Simulation summary

clean (100) face of silicon with p(2×2)-ordered buckled dimers, band of the antisymmetric Si-C stretch of CH3 bonded to Si (mixed with the rock of CH3 bonded to Si; one mode per cell) at the reacting site after the step SiMe3(NMe2) → SiMe3* + NMe2*, lateral cell size 1.2 nm² by GGA-PBEsol (remark: the product may have lower forms) → mean bond distance of the stretching bonds 1.880 Å
α-cristobalite SiO2(101) with 4.9 single silanols per nm², band of the O-H stretch of hydrogen-bonded OH bonded to Si (the lower in wavenumber of 2 such; one mode per cell) at the reacting site after the step O-H* + Hf(MeCp)2Me(OMe) → O-Hf(MeCp)2(OMe)* + CH4, 1.6 nm² cell by rev-vdW-DF2 (remark: the product may have lower forms) → mean bond distance of the stretching bonds 0.990 Å
β-Si3N4(0001) with 6.0 NH2 and 6.0 NH per nm², band of the Si-N stretch of NH2 bonded to Si (mixed with the motion of the slab's own bonds; one mode per cell) at the reacting site after the step N-H* + SiMe3(NMe2) → N-SiMe2(NMe2)* + CH4, 1.5 nm² cell by r2SCAN+rVV10 (remark: the product may have lower forms) → mean bond distance of the stretching bonds 1.717 Å, bond-parallel Cartesian force constant k_∥ between the two bonded atoms 21.4 eV/Å², fraction of the band's vibrational character from the assigned motion 50 %